First-principles data

Within HISS, hydrogen interstitial (H_i) in amorphous In-Ta oxide with In:Ta = 5:1 (over 12 sampled electron-trap-capable sites, E_C − E_F = 0 eV) (remark: a learned potential made the glass; not checked against measurements; single trapped electrons weren't searched, and may be lower in hybrids) is found to have a sites stable in the +1 charge state, as a share of all sites of 83 % and a sites stable in the -1 charge state, as a share of all sites of 17 %.
hydrogen interstitial (H_i) in amorphous Sn-Zn oxide with Sn:Zn = 2:1 (over 12 sampled electron-trap-capable sites, E_C − E_F = 0 eV) was studied in hybrid DFT (HSE06) (remark: a learned potential made the glass; not checked against measurements), where its sites stable in the +1 charge state, as a share of all sites equals 100 %.
Within DFT (r2SCAN), interstitial H in amorphous In2O3 (in cells of 150 atoms) (over 18 sampled electron-trap-capable sites, E_C − E_F = 0 eV) (remark: a learned potential made the glass; not checked against measurements) is found to have a sites stable in the +1 charge state, as a share of all sites of 100 %.
a substitutional H on an O site in amorphous indium silicon oxide (In/Si = 5/1) (over 11 sampled electron-trap-capable sites, E_C − E_F = 0 eV) was studied in DFT (r2SCAN) (remark: a learned potential made the glass; not checked against measurements), where its sites stable in the +1 charge state, as a share of all sites equals 100 %.